DFT results

According to r²SCAN, rock-salt TaC (space group Fm-3m, #225) (under biaxial strain of -1% in the (110) plane) has a DOS near E_F (about ±0.2 eV) of 0.295 states/eV per atom, a mean Fermi speed of 10.03 10⁵ m/s, a strain energy of 4.587 meV per atom and an average in-plane normal stress (+ tensile, − compressive) of -6.906 GPa.
At the r2SCAN+rVV10+SOC level, Ga5AgTa2 (space group P4/mmm, #123) shows a DOS near E_F (about ±0.2 eV) of 0.440 states/eV per atom.
According to PBEsol, Ti6O (space group P-31m) (+3.6% uniaxial strain along [0001]) has a DOS near E_F (about ±0.2 eV) of 0.832 states/eV per atom, a strain energy of 13.69 meV per atom and an applied uniaxial stress (σ > 0 for tension) of 7.905 GPa.
According to PBEsol, SrIr2As2 (space group I4/mmm) has a DOS near E_F (about ±0.2 eV) of 0.416 states/eV per atom, a Voigt–Reuss–Hill shear modulus of 25.97 GPa, a Hill Young's modulus E_H of 71.76 GPa, an elastic tensor component C11 of 206.2 GPa, an elastic tensor component C12 of 97.31 GPa and an elastic tensor component C13 of 63.57 GPa.
At the LDA (VWN)+SOC level, AlCdPt2 (space group P4/mmm, #123) shows a DOS near E_F (about ±0.2 eV) of 0.344 states/eV per atom.
At the PBEsol level, RhMn4Ta (space group F-43m, #216) (remark: doubtful: the average over energy may be far from the value at the Fermi level itself, and can even change the other way) shows a DOS near E_F (about ±0.2 eV) of 0.976 states/eV per atom.
At the r²SCAN level, BaSrPdGa (space group R3m) (at 6 GPa) shows a DOS near E_F (about ±0.2 eV) of 0.693 states/eV per atom and a mean Fermi speed of 3.507 10⁵ m/s.
At the r²SCAN level, RhB (space group P6_3/mmc, #194) shows a DOS near E_F (about ±0.2 eV) of 0.125 states/eV per atom.
At the PBEsol level, MoRhCu2 (space group P4/mmm) shows a DOS near E_F (about ±0.2 eV) of 1.180 states/eV per atom, a mean Fermi speed of 2.956 10⁵ m/s, a Drude plasma energy ħω_p averaged over directions of 5.410 eV, a basal-plane Drude plasma energy ħω_p of 5.881 eV, a Drude plasma energy ħω_p along the c axis of 4.316 eV and a direction-averaged resistivity scaling figure of merit (ρ_0λ) of 6.460 10⁻¹⁶ Ω m².
According to HSE12s, FeLaSi3 (space group I4mm, #107) has a DOS near E_F (about ±0.2 eV) of 0.311 states/eV per atom, a Voigt–Reuss–Hill shear modulus of 76.49 GPa, a Hill Young's modulus E_H of 190.6 GPa, an elastic tensor component C11 of 218.3 GPa, an elastic tensor component C12 of 72.94 GPa and an elastic tensor component C13 of 78.85 GPa.
At the PBEsol level, VW2C2N (space group Amm2) shows a DOS near E_F (about ±0.2 eV) of 0.143 states/eV per atom, a Voigt–Reuss–Hill shear modulus of 279.6 GPa, a Hill Young's modulus E_H of 674.2 GPa, a Drude plasma energy ħω_p averaged over directions of 2.320 eV, a direction-averaged resistivity scaling figure of merit (ρ_0λ) of 37.00 10⁻¹⁶ Ω m² and a Poisson's ratio (Hill) of 0.206.
At the r2SCAN-L level, Au2TiNb2 (space group I4/mmm, #139) (at the lattice parameters of Nb2VAu2) shows a DOS near E_F (about ±0.2 eV) of 0.916 states/eV per atom.
According to LDA (VWN), ZrZnNi4 (space group F-43m) (at 2.5 GPa) has a DOS near E_F (about ±0.2 eV) of 0.605 states/eV per atom.
According to vdW-DF3-opt1, RhNiAl2 (space group Pmma) has a DOS near E_F (about ±0.2 eV) of 0.413 states/eV per atom.
According to r2SCAN+SOC, Al6ScY (space group P-6m2, #187) has a DOS near E_F (about ±0.2 eV) of 0.348 states/eV per atom.
At the HSE06 level, Pd2Mo (space group I4/mmm, #139) shows a DOS near E_F (about ±0.2 eV) of 0.527 states/eV per atom and a mean Fermi speed of 2.998 10⁵ m/s.